Computed values

Pca2_1 HfO$_{2}$ (001) slab in vacuum (6 cation layers), 1×2 slab, polar direction c, coverage of 2 OH⁻ (positive face) and 2 H⁺ (negative face) per 52 Å² cell, 1 substitutional Ti per cell on the Hf sublattice in the negative face's first cation plane | r2SCAN on r2SCAN+rVV10 geometries (remark: not checked against measurements; sensitive to the arrangement of H) | change on doping in the vacuum-level step (polarization's positive face minus polarization's negative face): -0.02 eV
Pca2_1 HfO$_{2}$ (001) slab in vacuum (6 cation layers), polar axis [001], 1×2 slab with 2 OH⁻ added to the positively poled face and 2 H⁺ to the negatively poled face, 2 Hf replaced by Dy and 1 O removed per 52 Å² cell, Dy in the outermost cation layer of the positively poled face | r2SCAN+rVV10 (remark: not checked against measurements; includes a lasting rearrangement of the host; sensitive to the arrangement of H) | change on doping in the vacuum-level step (polarization's positive face minus polarization's negative face): 0.08 eV
a free-standing (001) film of 6 cation layers cut from polar orthorhombic (Pca21) Hf0.5Zr0.5O2, polar axis c, Hf and Zr in alternate planes, 1×2 cell, with 2 × (OH⁻ added on the positive face and H⁺ added on the negative face), doped with 2 N for O and 1 O vacancy per 53 Å² cell, dopants in the middle layers | LDA on r2SCAN+rVV10 geometries (remark: not checked against measurements; includes the doped film's leaving its phase; sensitive to the arrangement of H; its sign can depend on which middle layer the dopants took) | change on doping in the vacuum-level step (polarization's positive face minus polarization's negative face): -1.75 eV
Pca2_1 HfO$_{2}$ (001) slab in vacuum (6 cation layers), bulk P ∥ c, 1×2 cell, 2 × [OH⁻(ads) on the +P face, H⁺(ads) on the −P face] + 2 Al_Hf + 1 V_O per 52 Å² cell, central layers doped | r2SCAN+rVV10 (remark: not checked against measurements; the doped film is only metastable; sensitive to the arrangement of H; its sign can depend on which middle layer the dopants took) | change on doping in the vacuum-level step (polarization's positive face minus polarization's negative face): -0.41 eV
a free-standing (001) film of 6 cation layers cut from polar orthorhombic (Pca21) HfO2, polar axis c, 1×2 cell, with 2 × (OH⁻ added on the positive face and H⁺ added on the negative face), doped with 2 La for Hf and 1 O vacancy per 52 Å² cell, dopants in the middle layers | PBEsol on r2SCAN+rVV10 geometries (remark: not checked against measurements; the doped film is only metastable; sensitive to the arrangement of H; its sign can depend on which middle layer the dopants took) | change on doping in the vacuum-level step (polarization's positive face minus polarization's negative face): -1.44 eV
Pca2_1 Hf$_{0.5}$Zr$_{0.5}$O$_{2}$ (100) slab in vacuum (6 cation layers), polar axis c, Hf and Zr in alternate planes, 1×2 cell, bare, doped with 1 Ge for Hf per 51 Å² cell, dopants in the middle layers | r2SCAN+rVV10 (remark: not checked against measurements; includes the doped film's leaving its phase; its sign can depend on which middle layer the dopants took) | change on doping in the vacuum-level step (face with the higher vacuum level before doping minus face with the lower vacuum level before doping): -0.13 eV
Pca2_1 Hf$_{0.5}$Zr$_{0.5}$O$_{2}$ (001) slab in vacuum (6 cation layers), polar axis c, Hf and Zr in alternate planes, 1×2 cell, with 2 × (OH⁻ added on the positive face and H⁺ added on the negative face), doped with 1 Si for Hf per 53 Å² cell, dopants in the outermost cation layer at the polarization's negative face | LDA on r2SCAN+rVV10 geometries (remark: not checked against measurements; includes a lasting rearrangement of the host; sensitive to the arrangement of H) | change on doping in the vacuum-level step (polarization's positive face minus polarization's negative face): -1.31 eV
a free-standing (100) film of 6 cation layers cut from polar orthorhombic (Pca21) Hf0.5Zr0.5O2, polar axis c, Hf and Zr in alternate planes, 1×2 cell, bare, doped with 2 La for Hf and 1 O vacancy per 51 Å² cell, dopants in the middle layers | r2SCAN+rVV10 (remark: not checked against measurements; the doped film is only metastable; its sign can depend on which middle layer the dopants took) | change on doping in the vacuum-level step (face with the higher vacuum level before doping minus face with the lower vacuum level before doping): -0.74 eV